First-principles data

Crystal	Method	Distance to the nearest Pd atom (at the easiest hop's saddle) [Å]	Height above the clean surface's outermost atom (at the easiest hop's saddle) [Å]	Bader charge (at the easiest hop's saddle) [e]	Magnitude of its Hirshfeld spin moment (at the easiest hop's saddle) [μB]
single Zn atom adsorbed on Pd(100)	DFT (PBEsol)	2.40	1.91	0.36	0.00